First-principles data

Within rev-vdW-DF2, the reaction cyclo[CH(O)CHCH2CH2CHCH]* → chd* + O* on Ir(211) (chd: 1,3-cyclohexadiene) (remark: not checked against measurements) is found to have a reaction energy at infinite separation of the adsorbed species of -1.53 eV.
the aqueous conversion of [Co(NH3)5(H2O)]²⁺ (octahedral, quartet) to [Co(NH3)5(H2O)]²⁺ (octahedral, doublet) was studied in ωB97M-V/SMD//B3LYP-D4 with no outer waters (remark: not checked against measurements), where its change in standard Gibbs free energy at 25 °C equals 34.9 kJ mol⁻¹.
The reaction O-H* + Mo(cht)(CO)3 → O-Mo(CO)3(cht·H)* (Mo(cht)(CO)3 = tricarbonyl(cycloheptatriene)molybdenum) on amorphous SiO$_{2}$ film surface with an areal OH density of 4.1/nm² (surface cell area 1.45 nm²) was studied in optB88-vdW//r2SCAN+rVV10 (remark: not checked against measurements; one patch of a glass that a learned potential made; the slab has a lower form), where its ΔE$_{rxn}$ (separated reactants → adsorbed products) equals -1.33 eV.
The reaction Si2H6(g) + Cl* → SiH3* + SiH3Cl(g) (exchange with a surface group; the two bonds swap partners) at a surface Si atom on Cl-covered Si(001)-2×1 (2.36 nm² cell) was studied in transition-state theory on RPBE//r2SCAN+rVV10 (remark: not checked against measurements), where its lg(r/s⁻¹) per free surface site, gas → TS, 1 Torr, 400 °C equals -23.7, its lg(r/s⁻¹) per free surface site, gas → TS, 1 Torr, 600 °C equals -17.9, its lg(r/s⁻¹) per free surface site, gas → TS, 1 Torr, 800 °C equals -14.2 and its lg(r/s⁻¹) per free surface site, gas → TS, 1 Torr, 1000 °C equals -11.6.
the reaction Mo(PhEt)2* → Mo(cyclo[C(CHCH3)CHCHCHCHCH])(PhEt)* + H* on Mo(110) precovered with 4.6 CN per nm² (1.75 nm² cell, PhEt: ethylbenzene) was studied in optB88-vdW//rev-vdW-DF2 (remark: the same calculation in rev-vdW-DF2 missed its lab check on clean surfaces' barriers), where its transition-state energy relative to the adsorbed reactant equals 0.65 eV and its reverse barrier referenced to the products adsorbed separately equals 1.01 eV.
Within B2GP-PLYP-D3(BJ)//ωB97X-D3(BJ), the reaction Ge(OH)$_{4}$(g) → Ge(OH)$_{3}$(g) + OH(g) (remark: not checked against measurements) is found to have a bond cleavage energy at 0 K of 4.47 eV.
Within scalar-relativistic ωB97M-V, the Mn + Re system (two neutral atoms in free space) (pair energy minus the sum of the isolated-atom energies, lowest state found) (remark: not checked against measurements) is found to have a pair interaction energy at an interatomic distance of 0.3 Å of 10308.9 eV, a pair interaction energy at an interatomic distance of 0.35 Å of 6846.8 eV, a pair interaction energy at an interatomic distance of 0.4 Å of 4638.9 eV, a pair interaction energy at an interatomic distance of 0.45 Å of 3231.0 eV, a pair interaction energy at an interatomic distance of 0.5 Å of 2314.0 eV and a pair interaction energy at an interatomic distance of 0.6 Å of 1252.4 eV.
The etch step *NH + HCl(g) → Cl (held as an anion, near the surface but with no covalent bond to it) + *NH-H (HCl splitting its H-Cl bond) on TiN(111), with a full layer of NH in the places of the next N (0.93 nm² supercell) was studied in r2SCAN+rVV10, where its d(N–H) of the new bond in the product equals 1.06 Å.
bare Ru(0001) (0.76 nm² cell) was studied in rev-vdW-DF2//r2SCAN+rVV10, where its vacuum level relative to the Fermi level equals 5.23 eV.
A copper atom occupying a hafnium lattice site (CuHf) in hafnium zirconium oxide HfZrO$_{4}$ (Pc, #7) (N↑ − N↓ equivalent to 2 μB at q = -1 and 1 μB at q = -2) was studied in HISS (remark: this method missed its lab check), where its (2-/-) level relative to the valence band maximum equals 1.65 eV and its (2-/-) level's depth below the conduction band minimum equals 4.84 eV.
Within HSE06 (partly with r2SCAN force constants) + T-matrix and Boltzmann transport, an aluminum atom occupying an indium lattice site (AlIn) in zinc indium gallium oxide ZnInGaO$_{4}$ (R3m, #160) (charge-neutral defect, ordered configuration, averaged over crystal directions) (remark: the same calculation in r2SCAN missed its lab check; the real, disordered material conducts heat much less well) is found to have a κ$_{ph}$ (T = 300 K, n$_{def}$ = 1 × 10¹⁷ cm⁻³) of 25.4 W/m-K, a κ$_{lat}$(300 K) at a defect concentration of 1×10¹⁸ cm⁻³ of 25.4 W/m-K, a lattice thermal conductivity at room temperature for a defect concentration of 1 × 10¹⁹ cm⁻³ of 25.2 W/m-K, a phonon thermal conductivity at room temperature and a defect density of 1 × 10²⁰ cm⁻³ of 23.5 W/m-K and a lattice thermal conductivity (LTC) with 1 × 10^21 defects/cm^3 at room temperature of 16.4 W/m-K.
Tl (Fm$\bar{3}$m, #225) (DFT-r2SCAN optimised crystal structure) was studied in r²SCAN (remark: the lattice has imaginary phonons at 295 K in one or more functionals), where its areal ballistic conductance for transport normal to the (001) plane equals 0.926 ×10¹⁵ S/m², its areal ballistic conductance for transport normal to the (110) plane equals 0.896 ×10¹⁵ S/m² and its areal ballistic conductance for transport normal to the (111) plane equals 0.950 ×10¹⁵ S/m².
A fluorine atom occupying a nitrogen lattice site (FN) in wurtzite GaN (N↑ − N↓ equivalent to 0 μB at q = +2 and 1 μB at q = +1) was studied in DD-r2SCAN (remark: one charge is never the lowest (negative U); one vibration describes it poorly; from an extrapolated curve; such values missed their lab check), where its Huang–Rhys factor S for relaxation in charge state +1 from the geometry of charge state +2 equals 31.
He trapped at a vacancy in Ni (Fm-3m) (ferromagnetic, He next to 12 Ni) was studied in RPBE (remark: rough, from a coarse k-mesh), where its relaxation volume equals 0.7 Å³.
Within a collision-limit estimate on CCSD(T)//PBE0-D3(BJ) with Lindemann falloff, the gas-phase reaction Mo(C6H6)2 → Mo(C6H6) + C6H6 (remark: not checked against measurements) is found to have a lg(k$_{upper}$ / s⁻¹) at 300 °C, 100 Pa of N$_{2}$ of -14.3.
Within optB88-vdW//r2SCAN+rVV10, the reaction [C4H9S]* + Ru(EtCp)2 → EtCp* + [C4H9S]Ru(EtCp) (Ru(EtCp)2 = bis(ethylcyclopentadienyl)ruthenium) at a full inhibitor layer of butanethiol (bound by BuSH → C4H9S* + ½ H2; 6.1 per nm²), less one molecule per cell, on bare copper(111) (surface cell area 1.48 nm²) (remark: not checked against measurements) is found to have an overall reaction energy, separated reactants to separated products of 2.68 eV.